Calculated properties

In2Hf6N (Fm-3m, #225); r2SCAN; mean Bader basin volume (Hf) 18.2 Å³; mean Bader basin volume (In) 26.8 Å³; mean Bader basin volume (N) 12.4 Å³
C9H12BrN3O4S (P-1, #2); r2SCAN+rVV10; quadrupole coupling size (Br) 568 MHz; highest NQR line (Br) 285 MHz
TiOF2 (C2221, #20); r2SCAN+rVV10; mean Bader charge (Ti) 2.44 e; mean Bader charge (O) -1.01 e; mean Bader charge (F) -0.71 e
Rh3Ga (Imm2); r2SCAN; absorption of a small sphere in water (400 to 700 nm) 11 μm²/μm³; absorption of a small sphere in water (700 to 1350 nm) 2.9 μm²/μm³
KEu2Br6 (P-31m); HSE06; calculated gap of one spin 6.09 eV
Pd4Ag3Au4 (Immm); r2SCAN; mean interband ε2 from 800 to 2500 nm 28
K2Zn2Be3F12 (P213); r2SCAN + spin-orbit coupling; valence spin splitting 0.00 meV; conduction spin splitting 0.00 meV
La6Ge2N (P21/c); r2SCAN; field gradient Vzz (Ge) -4.71 ×10²¹ V/m²; field gradient's asymmetry (Ge) 0.84; quadrupole coupling size (Ge) 22.3 MHz; highest NQR line (Ge) 3.50 MHz; field gradient Vzz (N) 0.47 ×10²¹ V/m²; field gradient's asymmetry (N) 0.61
AuKSe5 (Ibam, #72); r2SCAN+rVV10 shifted to the HSE06 gap; calculated onset above band gap 0.13 eV; onset of direct absorption at 10 per μm 2.30 eV; direct absorption at 589 nm 5.0 per μm; efficiency of an ideal solar cell 0.5 μm thick by direct absorption 23.3 %
Mg3InGa8 (P3m1); r2SCAN; calculated band gap 0.00 eV
Cu3PtY3 (Imm2, #44); r2SCAN; plasma frequency 3.81 eV; rms Fermi velocity 3.97 ×10⁵ m/s; resistivity times mean free path 15.0 ×10⁻¹⁶ Ω m²; lowest plasma frequency 3.55 eV; highest plasma frequency 4.29 eV; resistivity times mean free path along best axis 11.9 ×10⁻¹⁶ Ω m²
ReB2-type RuB2; r2SCAN; reflectance (450 nm) 41 %; reflectance (550 nm) 48 %; reflectance (633 nm) 48 %; reflectance (650 nm) 48 %